First-principles data

We ran PET-OMat-S (machine-learned potential) on Ta substituting for Nb in NbC (I4/mmm) (under +0.75% of biaxial strain in the (001) plane, 1 in 16) and found that its energy of substitution is -0.29 eV.
We ran DFT (PBEsol) on the ScAuGe (100) surface (P4/nmm) (9.5 Å thin film) and found that its D(E) averaged from about 0.2 eV below to about 0.2 eV above EF is 0.394 states/eV per atom.
When the InGaAsBi (11-20) surface (R3m) (4.5 Å thin film) is calculated with DFT (PBE), the calculated smallest direct gap is 1.357 eV.
When Cu substituting for Ni in NiO (R-3m) (1 in 14) is calculated with LDA+U, the total spin moment per cell is 1 Bohr magnetons and the maximum spin magnetic moment on a single atom is 1.688 Bohr magnetons.
We ran DFT (LDA) on Na substituting for Ca (4-fold site) in orthorhombic Ca2Si (Pnma) (1 in 16) and found that its calculated highest occupied to lowest unoccupied eigenvalue gap is 0.000 eV.
We ran DFT (LDA) on substitutional Ga on the In site (site 2 of 2) in Mg5In2 (C2/m) (with 25% gallium) and found that its D(E) averaged from about 0.4 eV below to about 0.4 eV above EF is 0.375 states/eV per atom.
When CoCuSi2 (Pmc21) is calculated with MACE-MPA-0 (machine-learned potential) (remark: doubtful: it relaxed to a cell whose proportions differ from the given one's by over 8%), the G_VRH is 56.87 GPa and the Hill-averaged Young's modulus is 150.4 GPa.
We ran PET-OMAD-S (machine-learned potential) on a neutral Ge monovacancy in ZnGeP2 (P-4m2) (32-atom simulation cell, with respect to the elemental phases) and found that its formation energy is 3.80 eV.
When VTaC2 (P-6) is calculated with DFT (LDA), the D(E) averaged from about 0.4 eV below to about 0.4 eV above EF is 0.464 states/eV per atom.
We ran PW91 on Al4As2S3 (P-6m2) (remark: doubtful) and found that its D(E) averaged from about 0.4 eV below to about 0.4 eV above EF is 0.209 states/eV per atom.
When Sb2Se3 (Pnma) is measured, the electron affinity is 4.15 eV. When a 2D sheet of Sb2Se3 (Pnma) (N = 4 layers) is calculated with DFT (r2SCAN), the E_vac − E_CBM is 4.20 eV.
We ran DFT (PBEsol) on Ga2Se3 (P6122) and found that its a-axis lattice constant is 6.687 Å, its c is 19.15 Å, its mass density is 5.057 g/cm³, its ⟨dNN⟩ is 2.402 Å and its minimum atomic pair distance r_min is 2.369 Å.
When the HfSnO4 (010) surface (Pnc2) (4.9 Å thin film) is calculated with vdW-DF-C09, the calculated smallest direct gap is 2.247 eV.
We ran SevenNet-l3i5 (machine-learned potential) on a neutral Al-on-V antisite (site 1 of 3) in TiV3Al2C2 (P3m1) (32-atom cell, from the pure elements) and found that its formation energy is 1.32 eV.
We ran DFT (PBEsol) on the baddeleyite-type HfO2 (001) surface (10.3 Å thin film) and found that its ionization potential (IP) is 7.12 eV.
When the (0001) surface of InCu3O2 (R-3m) (9.8 Å film) is calculated with DFT (PBE) (remark: doubtful: it includes the strain energy of another functional's geometry), the surface energy σ is 0.21 J m⁻².
We ran DFT (PBE) on In6PAs3Sb2 (P3m1) and found that its D(E) averaged from about 0.4 eV below to about 0.4 eV above EF is 0.495 states/eV per atom.
We ran optB88-vdW on LuScS2 (P4/mmm) and found that its D(E) averaged from about 0.4 eV below to about 0.4 eV above EF is 0.498 states/eV per atom and its energy relative to the composition-weighted average of ScS and LuS in their Fm-3m forms is 3.641 meV per atom.
When the SnGe2 (11-20) surface (P3m1) (6.4 Å film with H-terminated surfaces) is calculated with DFT (PBEsol), the ionization potential (IP) is 4.61 eV.
When the Ta5WC6 (010) surface (Cmmm) (13.4 Å thin film) is calculated with DFT (PBE), the ⟨dNN⟩ is 2.172 Å, the extent of the slab's atomic coordinates along the surface normal is 11.35 Å and the minimum atomic pair distance r_min is 2.069 Å.
When the InGa2P3 (11-20) surface (P3m1) (3.9 Å thin film) is calculated with HSE06@PBE, the ionization potential (IP) is 5.96 eV.
We ran DFT (PBEsol) on a neutral W monovacancy in WGeSi (I4mm) (27 atoms/cell) and found that its average outward displacement of the defect's nearest neighbors is -0.026 Å and its maximum host-atom displacement is 0.096 Å.
We ran DFT (r2SCAN) on the ZrTa2Si6 (001) surface (C222) (6.7 Å thin film) and found that its calculated bandgap is 0.00 eV.
We ran PET-OMAD-S (machine-learned potential) on a neutral Pd monovacancy in Pd3Bi2S2 (R-3m) (28-atom simulation cell, with respect to the elemental phases) and found that its formation energy is 0.27 eV.